* Zn8Ge8Sb15O (C2): HSEsol formation energy -0.04 eV per atom
* ThIrGa (P-62m): PBEsol formation energy -0.90 eV per atom